Simulation summary

B2 CoFe in Pm-3m
functional: PBEsol
density of states within about 0.2 eV of the Fermi level: 0.825 states/eV per atom
mean Fermi velocity: 3.618 10⁵ m/s
spin polarisation near the Fermi level: -62.20 %
largest spin moment on one atom: 2.715 μB
observed: ordered moment 3 μB (CuZn type, for Fe, ordered state)